First-principles data

Q: What does r²SCAN with a full core hole give for an O atom (neighbours Ga at 1.90 Å (which has 5 O), In at 2.12 Å (5 O), In at 2.17 Å (5 O), In at 2.35 Å (5 O); 3.16 Å from the defect) at an O vacancy (charge +2; the missing O was bonded to 2 In and 2 Zn; nearest metals In at 2.0 Å, Zn at 2.4 Å, In at 2.7 Å, Zn at 2.8 Å and In at 3.4 Å) in amorphous multicomponent oxide with In, Ga and Zn cations in a mole ratio of 4:1:1 (spectral broadening 1 eV, measured ZnO peak used as the energy calibration standard) (remark: not checked against measurements; a learned potential made the glass; includes a lasting rearrangement of the glass)?
A: The peak cross-section of the O K-edge absorption (1st of 3 peaks) is 0.93 Mb, the peak cross-section of the O K-edge absorption (2nd of 3 peaks) is 0.68 Mb and the peak cross-section of the O K-edge absorption (3rd of 3 peaks) is 0.67 Mb.